DFT results

germanium [C2/m, monoclinic] by r2SCAN -> calculated density 5.070 g/cc, mean nearest-neighbour distance 2.440 Å, unit-cell parameter a 14.43 Å, cell parameter along the b axis 4.019 Å, cell parameter along the c axis 6.608 Å, cell angle beta (conventional cell) 96.84 degrees; vs experimental value: Ge (diamond type, Fd-3m): density = 5.35 g/cm³